DFT results

Formula; Method; Remark; Schottky barrier Φn [eV]; Schottky barrier Φp [eV]
Cr3Si on InGaP2(001); r2SCAN with HSE06 band edges; "this method failed a lab check: a barrier's change between two contacts on one III–V crystal; this method failed a lab check: a barrier's change between two nitrides or other such compounds on Si or Ge"; 0.942; 0.791